First-principles data

amorphous HfO2 with 6.7 OH per nm², surface Hf atom (bonded to 7 O; 2.5 Å below the adsorbate-free surface's top heavy atom) beside intact adsorbed ZrCp(NMe2)3, coverage 0.84 per nm²; r2SCAN on r2SCAN+rVV10 geometries (remark: one small patch, and a learned potential made the glass; a bond of the surface opens); Bader effective charge of hafnium in the ground state: 2.65 e; QTAIM charge of Hf in the presence of the core hole, including the hole's charge: 2.80 e